Simulation summary

We ran HSE06 on MgCd3SeTe3 (space group Cm) and found that its computed band gap is 1.6 eV.

We ran rVV10 on Ru2Co2Ag (space group I4mm) (remark: doubtful) and found that its net moment is 0.2 μB/atom.